formula	symmetry	case	method	work function Φ [eV]
CuZrSi(100) slab	Pnma	-	DFT (r2SCAN)	3.79
Cu2MgSr2(112) slab	Immm	-	r2SCAN+rVV10	2.92
SnTa2(103) slab	I4/mmm	-	DFT (r2SCAN)	4.37
InY2(013) slab	Pnma	-	DFT (r2SCAN)	3.50
Ga2CuTa(103) slab	I4/mmm	-	DFT (r2SCAN)	4.25
orthorhombic NiMnGe(112) slab	-	-	DFT (r2SCAN)	4.61
NbNi4	Imma	(103) surface, no spin	DFT (r2SCAN)	4.61
NaCl-type NdTe(100) slab	-	-	DFT (PBEsol)	3.15
Cu3Au-type Pt3Sc(211) slab	-	-	DFT (PBEsol)	4.61
Cu7Ge3(11-2) slab	C2/m	-	DFT (r2SCAN)	4.67
Ga2Ca5N4(111) slab	Cmce	-	DFT (r2SCAN)	2.37
Au3Ca2As(111) slab	Cmce	-	DFT (r2SCAN)	3.97
RhAgTe4(100) slab	P2/m	-	r2SCAN+rVV10	5.21
InNi6Si(112) slab	P4/mmm	no spin	DFT (LDA)	5.06
ZrRh2Si2	I4/mmm	(001) surface	DFT (r2SCAN)	3.43
Ru3Ta(0001) slab	P6_3/mmc	-	DFT (r2SCAN)	4.54